According to r2SCAN, HfMo₂O₈ (P-3m1) has a volume per atom of 16.6 A^3/atom. At the r²SCAN+D4 level, (SCl₃)(SO₃Cl) (P3m1) shows a volume per atom of 23.8 A^3/atom. At the r²SCAN+rVV10 level, Ac₂HfSe₄S (Pbam) shows a volume per atom of 26.4 A^3/atom. According to r2SCAN, AgAuBr2 (C2/m) has a volume per atom of 28.1 A^3/atom.